DFT results

When Ti5VC5 (#12) is calculated with DFT (r2SCAN), the magnetization M is 0.00 Bohr magnetons per atom.
We ran Boltzmann equation in the hybrid HSE06 on CuCr2O4 (I41/amd) (temperature: 300) (remark: without scattering by spins) and found that its mean phonon thermal conductivity at room temperature from Boltzmann transport with the HSE06 hybrid functional is 7.12 W/m-K, its smallest eigenvalue of κ_lat (HSE06, phonon BTE, T = 300 K) is 6.05 W/m-K and its lattice thermal conductivity anisotropy ratio κ_max/κ_min at room temperature (BTE, HSE06) is 1.27.
When CaGe3Se4 (Pm) is calculated with hybrid DFT (HSE06), the theoretical band gap is 0.92 eV.
When wolframite-type ScTaO4 is calculated with r2SCAN+rVV10, the crystallographic density D_x is 6.95 g/cm³, the energy above the lowest-energy combination of other phases is -74 meV per atom and the cohesive energy E_c is 7.52 eV atom⁻¹.
We ran DFT (r2SCAN) on LaCrOSe2 (#62) and found that its crystallographic density D_x is 6.21 g/cm³, its energy above the lowest-energy combination of other phases is -35 meV per atom and its cohesive energy E_c is 5.23 eV atom⁻¹.
We ran DFT (r2SCAN) on Pd5Ag2Sb (#139) and found that its volume per atom is 16.1 Å³/atom.
We ran HSE06 with spin-orbit coupling, on the junction's k-mesh on wurtzite-derived Zn2SbN3 and found that its theoretical energy gap E_g of the crystal forming the junction (spin-orbit interaction included) is 1.52 eV.
When InSe2 (#12) is calculated with a photodiode's simulation (drift-diffusion, with HSE06's gap and carriers and r2SCAN+rVV10's spectrum), the photodiode 3 dB bandwidth is 15.06 GHz, the product of 3 dB bandwidth and QE is 1.20 GHz, the saturation photocurrent density is 4498.0 A/cm² and the QE at 850 nm is 8 %.